DFT results

KRbTiF4Cl2 (Cm, #8) was studied in LDA, where its energy of mixing ΔE_mix (reference states: Rb2TiF4Cl2 and K2TiF4Cl2, both in space group C2/m) equals 3.707 meV/atom.